DFT results

* H₈TiN₂F₆ (space group P-3m1), at a pressure of 1 GPa: HSE06+D3 theoretical band gap 7.21 eV
* B2 NiTi (space group Pm-3m): r2SCAN meta-GGA lattice constant a 2.989 Å, density 6.625 g/cm³, mean distance to the nearest neighbour 2.589 Å, shortest distance from Ti to its first shell of neighbours 2.589 Å, longest distance from Ti to its first shell of neighbours 2.589 Å; vs expt.: a = 3.007 Å (B2), density 6.45 g/cm³ (austenite)
* Cd₂SnGeAs₄ (space group Ama2): r2SCAN meta-GGA energy of formation -0.10 eV/atom
* HfV₄CN₄ (space group R3m): MACE-MPA-0 (machine-learned potential) bulk modulus 251 GPa
* NbW2Mo8 (space group C2/m): rev-vdW-DF2 theoretical band gap 0.00 eV
* MoMnIr₆ (space group P-6m2): DFT (PBEsol) (remark: not the ground state) energy of formation -0.24 eV/atom
* Sr2LaTaO6 (space group R-3): mBJ (remark: doubtful) hole mass (harmonic mean over directions) 3.193 m_e
* Pb6S2SeTe3 (space group Pmmm), -1.5% biaxial strain in the (001) plane: HSE06 hybrid DFT theoretical smallest direct gap 0.326 eV, energy relative to the unstrained cell 4.250 meV/atom, mean in-plane stress, positive in tension -1.482 GPa
* C₂H₆I₅SeTa (space group Cmc2₁): rVV10 energy of formation -0.43 eV/atom
* cubic Heusler Mn₃Ge: PBEsol+DMFT theoretical band gap 0.00 eV; vs expt.: Mn3Ge (phase not stated): band gap 0 eV (a metal, no gap)
* Ni₆Cu₂Zn (space group Fmmm): LDA+SOC net moment 0.18 μB/atom
* Cs₂Rb₂HgSb₂ (space group R-3m): HLE16 hole mass (harmonic mean over directions) 1.884 m_e